Computed values

DFT (r2SCAN) predicts that a Li–Al defect pair (Li(i)–Al(Hf)) in m-HfO2 (defect charge of 0) (remark: such values missed their lab check, which had only other elements) has a Hf 4f EB(defective) − EB(pristine) in the initial-state picture for an atom 3.1 Å from the defect centre of -0.12 eV, a Hf 4f EB(defective) − EB(pristine) in the initial-state picture for an atom 3.3 Å from the defect centre of 0.11 eV, a Hf 4f EB(defective) − EB(pristine) in the initial-state picture for an atom 3.4 Å from the defect centre of -0.24 eV, an initial-state Hf 4f core-level binding-energy shift relative to the perfect crystal (single atom 3.5 Å from the defect center, lower value of the 2 inequivalent sites at that distance) of 0.06 eV, an initial-state ΔEB(Hf 4f) w.r.t. perfect crystal (one atom at r = 3.5 Å from defect center, higher-valued of 2 site types at this r) of 0.20 eV and a Hf 4f EB(defective) − EB(pristine) in the initial-state picture for an atom 3.8 Å from the defect centre of 0.09 eV.
DFT (r2SCAN) gives a vacancy–La defect pair (VO–LaHf) in HfZrO4 (Pc) (polar orthorhombic phase, alternating Hf/Zr (001) layers, charge state +1, O site coordinated by 2 Hf (2.04–2.13 Å) and 1 Zr (2.17 Å)) (remark: such values missed their lab check, which had only other elements; the frozen core may make Hf's shifts 10 to 20% too large) a Hf 4f EB(defective) − EB(pristine) in the initial-state picture for an atom 3.0 Å from the defect centre of 0.13 eV.